Hf on Ga's site in β-Ga2O3 (C2/m) (site 4i at 0.34 0 0.19, in the growth that favours it most) was studied in r2SCAN with HSE06 band edges (remark: further charges may be stable), where its formation energy at the VBM for charge state +1 equals -2.68 eV and its formation energy at the VBM for charge state 0 equals 1.47 eV.

MnSn<sub>5</sub>Br<sub>12</sub> (C2/m) was studied in r2SCAN with spin–orbit coupling, where its μ<sub>orb</sub> of Mn (spins ∥ b) equals 0.013 Bohr magnetons and its local orbital moment on Mn with [1 0 0.08] as the spin quantisation axis equals 0.013 Bohr magnetons.

The 197Au Mössbauer spectrum of SrScAu2Ga2 (P-3m1) was studied in r²SCAN, where its electric quadrupole splitting at the gold nucleus equals 3.15 mm/s, its V<sub>zz</sub>(Au) equals 29.7 ×10²¹ V/m² and its gold electric field gradient (EFG) asymmetry parameter equals 0.00.

A neutral antimony vacancy in Pr<sub>3</sub>Pd<sub>6</sub>Sb<sub>5</sub> (Pmmn) (Wyckoff position 2a at (0.25, 0.25, 0.84), Sb-rich limit) was studied in r²SCAN (remark: ends as Pd on Sb's site, 4.0 Å from a vacancy of Pd), where its ΔM<sub>tot</sub> (excluding 4f moments) equals 0.0 Bohr magnetons.

Eu on Ba's site in Ba2ZrTiO6 (Fm-3m) (in the growth that favours it most) was studied in r2SCAN with HSE06 band edges, where its formation energy at the VBM for charge state +2 equals -1.41 eV, its formation energy at the VBM for charge state +1 equals -1.48 eV and its formation energy at the VBM for charge state 0 equals 0.54 eV.

Sr<sub>2</sub>Ca (Cm) was studied in r²SCAN, where its DOS(E<sub>F</sub>) equals 0.35 per eV per atom and its unrenormalised electronic heat capacity coefficient equals 2.49 mJ/(mol K²).

PtAuTeO<sub>6</sub> (C2/c) was studied in r²SCAN, where its V<sub>zz</sub>(Au) equals -12.6 ×10²¹ V/m², its gold electric field gradient (EFG) asymmetry parameter equals 0.47, its Au quadrupolar coupling magnitude equals 167 MHz and its highest Au NQR frequency equals 86.6 MHz.

Within r2SCAN+rVV10, amorphous Sb<sub>11</sub>Se<sub>89</sub> is found to have a mean Born effective charge (BEC) on antimony atoms of 2.39 e and a mean Born effective charge (BEC) on selenium atoms of -0.29 e.

GaSe on BiTeBr was studied in r2SCAN+rVV10, where its interfacial dipole shift equals -0.037 eV.

Within r2SCAN+rVV10 with HSE06 band edges, the 2D heterostructure HfSe<sub>2</sub>/PbI<sub>2</sub> is found to have a conduction band offset of HfSe<sub>2</sub> with respect to PbI<sub>2</sub> of -0.428 eV.

RbBO<sub>2</sub> (R-3c) (calculated at 300 K) was studied in r²SCAN, where its upper cut-off frequency enclosing 50% of the integrated spectral thermal conductivity κ(ω) for 100 nm grains equals 42 1/cm and its upper cut-off frequency enclosing 90% of the integrated spectral thermal conductivity κ(ω) for 100 nm grains equals 115 1/cm.

Li5OsO6 (C2/m) was studied in r2SCAN shifted to the HSE06 gap, where its α<sub>direct</sub> at λ = 589 nm equals 11 per μm.

τ-boride Co<sub>21</sub>Al<sub>2</sub>B<sub>6</sub> was studied in r²SCAN, where its modulus of elasticity in tension equals 242 GPa and its universal anisotropy equals 0.44.

Lead at the thallium position in TlLuTe<sub>2</sub> (R-3m) was studied in HSE06 (remark: further charges may be stable), where its ε(+/0) − E<sub>v</sub> equals 0.74 eV and its E<sub>c</sub> − ε(+/0) equals 0.22 eV.

Mn2N (Cmcm) was studied in r²SCAN, where its ω<sub>p</sub> equals 0.80 eV, its √⟨v_F²⟩ equals 1.58 ×10⁵ m/s, its electrical resistivity times electron MFP equals 143 ×10⁻¹⁶ Ω m², its ω<sub>p</sub>,min equals 0.76 eV, its maximum plasma frequency equals 0.82 eV and its product of resistivity and electron mean free path along the most favourable axis equals 137 ×10⁻¹⁶ Ω m².

Within r²SCAN, Ru<sub>2</sub>Rh<sub>5</sub>Pt<sub>2</sub> (P-1) is found to have a V<sub>zz</sub>(Pt) of 1.07 ×10²¹ V/m² and a platinum electric field gradient (EFG) asymmetry parameter of 0.87.

Within r2SCAN+rVV10 shifted to the HSE06 gap, monoclinic Rb2TcS3 (#12) is found to have a refractive index in the long-wavelength limit of 2.55, a clamped-ion dielectric permittivity ε(∞) of 6.62, a n(589 nm) of 2.40, a zero-frequency electronic birefringence Δn(0) of 0.831, an optical anisotropy Δn (589 nm) of 0.708 and a direct absorption onset at α = 1 μm⁻¹ of 1.01 eV.

Ti<sub>2</sub>CoAl (I4/mmm) was studied in r²SCAN, where its energy above the convex hull equals 49 meV atom⁻¹, its E<sub>coh</sub> equals 4.82 eV per atom, its DOS(E<sub>F</sub>) equals 0.64 per eV per atom, its unrenormalised electronic heat capacity coefficient equals 6.04 mJ/(mol K²) and its ρ equals 5.17 g/cm³.

Within r2SCAN+rVV10, the 193Ir Mössbauer effect in NbIrSe<sub>4</sub> (Cm) is found to have an electric quadrupole splitting at the iridium nucleus of 1.81 mm/s, a V<sub>zz</sub>(Ir) of 11.4 ×10²¹ V/m² and an iridium electric field gradient (EFG) asymmetry parameter of 0.44.

Within r2SCAN with hybrid band edges, a-Ti<sub>0.7</sub>Hf<sub>0.3</sub>O<sub>1.71</sub>N<sub>0.19</sub> deposited on 4H-SiC (remark: a learned potential made the glass; this method failed a lab check: barrier for electrons) is found to have a conduction band discontinuity (Ti<sub>0.7</sub>Hf<sub>0.3</sub>O<sub>1.71</sub>N<sub>0.19</sub> minus 4H-SiC) of -0.397 eV.

BaSnVF<sub>6</sub> (P1) was studied in r2SCAN with spin–orbit coupling, where its local orbital moment on V with [−0.86 −0.66 1] as the spin quantisation axis equals -0.026 Bohr magnetons and its local orbital moment on V with [0.50 1 0.91] as the spin quantisation axis equals -0.026 Bohr magnetons.

K<sub>3</sub>BAs<sub>2</sub> (C2/c) was studied in HSE06 with spin–orbit coupling, where its Seebeck coefficient at zero doping and T = 900 K equals -577 μV/K.

Within r2SCAN with spin–orbit coupling, rhombohedral Sc4CoRhCu2 (#166) is found to have a MAE per unit volume of -0.11 MJ/m³ and a magneto-crystalline anisotropy energy E<sub>MCA</sub> of -0.089 meV per magnetic atom.

A tantalum vacancy in TaPtGa (F-43m) was studied in HSE06, where its ε(2−/3−) − E<sub>v</sub> equals 1.02 eV and its E<sub>c</sub> − ε(2−/3−) equals 0.61 eV.

Within r²SCAN, SrRuIrO<sub>6</sub> (P312) is found to have an rms displacement of Sr along c at 298 K of 0.082 angstrom, a square root of the mean-square displacement (MSD) of Sr along an axis normal to c at 298 K of 0.098 angstrom, an rms displacement of Ru along c at 298 K of 0.082 angstrom, a square root of the mean-square displacement (MSD) of Ru along an axis normal to c at 298 K of 0.067 angstrom, an rms displacement of Ir along c at 298 K of 0.079 angstrom and a square root of the mean-square displacement (MSD) of Ir along an axis normal to c at 298 K of 0.067 angstrom.

a Ga<sub>2</sub>AsP(100) [zincblende (110)]/Bi<sub>2</sub>O<sub>2</sub>Se(103) heterostructure was studied in r2SCAN+rVV10 with HSE06 band edges, where its conduction band offset of Ga<sub>2</sub>AsP with respect to Bi<sub>2</sub>O<sub>2</sub>Se equals 1.75 eV.

SrFe(CO3)2 (P-1) was studied in r2SCAN+U, where its electron effective mass at 7° from the b axis equals 2.3 m_0, its electron effective mass at 9° from the normal to the bc plane equals 3.7 m_0 and its effective mass m<sub>n</sub>* for electrons 10° away from the c axis equals 4.7 m_0.

Within r²SCAN, LaMgPtAl (Cmc2<sub>1</sub>) is found to have a V<sub>zz</sub>(Pt) of 41.1 ×10²¹ V/m² and a platinum electric field gradient (EFG) asymmetry parameter of 0.12.

Within r²SCAN, orthorhombic Ir2ZnB (#63) is found to have a V<sub>zz</sub>(B) of -0.27 ×10²¹ V/m², a boron electric field gradient (EFG) asymmetry parameter of 0.31, a B quadrupolar coupling magnitude of 0.268 MHz and a highest B NQR frequency of 0.136 MHz.

AgCuBr<sub>6</sub> (P-1) was studied in r2SCAN+rVV10 shifted to the HSE06 gap, where its α<sub>direct</sub> at λ = 589 nm equals 12 per μm.

HfRhIrPt (Pmmm) was studied in r²SCAN, where its V<sub>zz</sub>(Ir) equals -6.69 ×10²¹ V/m², its iridium electric field gradient (EFG) asymmetry parameter equals 0.07, its Ir quadrupolar coupling magnitude equals 132 MHz, its highest Ir NQR frequency equals 66.1 MHz, its V<sub>zz</sub>(Pt) equals 5.24 ×10²¹ V/m² and its platinum electric field gradient (EFG) asymmetry parameter equals 0.92.

Within r2SCAN+U, a chemically disordered alloy of Zn(V<sub>x</sub>Al<sub>1−x</sub>)<sub>2</sub>O<sub>4</sub> (x = 0.625) (I4<sub>1</sub>/a) is found to have an energy of mixing of 13.6 meV atom⁻¹, an interaction parameter Ω of 0.203 eV per shared site and a net spin magnetic moment per atom of 0.00 μB per atom.